Computed values

Within transition-state theory on r2SCAN+rVV10, the reaction O-H* + SiH2(NEt2)2 → O-SiH(NEt2)2* + H2 (SiH2(NEt2)2 = bis(diethylamino)silane) on a-SiO2 slab with 4.1 surface OH per nm² (surface cell area 1.45 nm², p = 10 Pa) (remark: this method missed its lab check on sticking probabilities; one patch of a glass that a learned potential made; the adsorbed and transition states count from slightly different forms of the surface; the slab has a lower form; with estimated vibrations) is found to have a base-10 logarithm of the Arrhenius A factor for reaction from the adsorbed precursor state in s⁻¹ at 250 °C of 11.5 and a log10 of the rate constant from the adsorbed state in s⁻¹ at 250 °C of -1.7.
Within transition-state theory on r2SCAN+rVV10, the reaction RuO4 → RuO4* (between the inhibitors) at a full inhibitor layer of hexafluoroacetylacetone (enol) (bound by Hhfac → C5HO2F6* + ½ H2; 2.5 per nm²) on pristine Ru(0001) (surface cell area 1.57 nm², p = 10 Pa) (remark: not checked against measurements; from a constrained structure, not a true saddle; the top may be a constrained point on the way into the layer; with estimated vibrations) is found to have a base-10 logarithm of the Arrhenius A factor for reaction from the adsorbed precursor state in s⁻¹ at 250 °C of 12.1 and a log10 of the rate constant from the adsorbed state in s⁻¹ at 250 °C of 6.0.
The reaction Hf(OiPr)4 → Hf(OiPr)3* + OiPr* (Hf(OiPr)4 = tetraisopropoxohafnium) on pristine W(110) (surface cell area 1.48 nm², p = 10 Pa) was studied in transition-state theory on r2SCAN+rVV10 (remark: this method missed its lab check on sticking probabilities; a lower path may exist), where its base-10 logarithm of the Arrhenius A factor for reaction from the adsorbed precursor state in s⁻¹ at 250 °C equals 13.4 and its log10 of the rate constant from the adsorbed state in s⁻¹ at 250 °C equals 8.4.
Within transition-state theory on r2SCAN+rVV10, the reaction N-H* + Hf(MeCp)2Me(OMe) → N-Hf(MeCp)2(OMe)* + CH4 (Hf(MeCp)2Me(OMe) = methoxo(methyl)bis(methylcyclopentadienyl)hafnium) at a full inhibitor layer of acetic acid (bound by AcOH + NH2* → C2H3O2* + NH3; 4.3 per nm²) on amorphous Si3N4 with 4.3 NH2 and 4.3 NH per nm² (1.16 nm² cell, gas at 10 Pa) (remark: not checked against measurements; a spectator ligand has slipped on or left its metal; its edge-sharing tetrahedra may be unusually reactive; one patch of a glass that a learned potential made; the slab has a lower form; with estimated vibrations) is found to have a base-10 logarithm of the Arrhenius A factor for reaction from the adsorbed precursor state in s⁻¹ at 250 °C of 10.2 and a log10 of the rate constant from the adsorbed state in s⁻¹ at 250 °C of -14.3.